{"formula": "SiMe3(NHSiMe3) adsorbed on bare Ta(110)", "case": "coverage 0.81 per nm², intact", "xc": "rev-vdW-DF2", "shortest bond from adsorbate N to surface Ta [Å]": 2.42}
{"formula": "NH2 on a distorted clean cubic TaN(100) surface", "case": "coverage 0.65 × 10¹⁴ cm⁻², molecular state", "xc": "r²SCAN+rVV10", "remark": "the thin slab distorts; the surface is metastable, as it has a lower form", "shortest bond from adsorbate N to surface Ta [Å]": 2.25, "largest change in N-H bond length on adsorption [Å]": -0.012}